Computed values

| Formula | Symmetry | Functional | Remark | Relative energy E_rel (reference: P312 ordering) [meV atom⁻¹] |
|---|---|---|---|---|
| BiCaCsBr6 | No. 163 | WC | doubtful: it includes the strain energy of another functional's geometry | -0.137 |